Q: What does DFT (PBEsol) give for the niobium lead sulfide NbPbS2 (space group P63/mmc) (remark: doubtful)?
A: The density of states within about 0.4 eV of the Fermi energy is 0.320 states/eV per atom.

Q: What does HSE06 hybrid DFT give for an ultrathin sheet of indium gallium oxide InGaO2?
A: The theoretical largest energy gap near the Fermi level is 1.658 eV and the theoretical HOMO-LUMO gap is 1.658 eV.